Formula, Case, Method, Remark, Solute-induced increase in specific grain boundary resistance [fΩ m²], RA [fΩ m²], Mean electron reflection probability [%], Landauer–Büttiker conductance per unit area [×10¹⁵ S/m²]
Ti at the Σ3(111)[1-10] symmetric tilt CTB of fcc Cu, "on Cu sites, solute coverage 3.01 atoms/nm²", LAK + Landauer transport, the same calculation in r2SCAN missed its lab check on pure metals' clean boundaries; the solute hardly binds there; the solute's site lies off the boundary plane; may not be converged, 0.496, 0.521, 36.8, 0.7054
H at a (10-11)[1-210] STGB in hcp Ru, "interstitial solute, N/A = 1.52 nm⁻²", PBEsol + Landauer transport, the same calculation in r2SCAN missed its lab check on pure metals' clean boundaries, 0.012, 0.295, 32.3, 1.093
Ta at the Σ3 (111)[1-10] symmetric tilt grain boundary in bcc Mo, "substituting for Mo, 2.91 solute atoms per nm²", LAK + Landauer transport, the same calculation in r2SCAN missed its lab check on pure metals' clean boundaries; the solute hardly binds there; the solute's site lies off the boundary plane; may not be converged, 0.033, 0.840, 49.4, 0.5883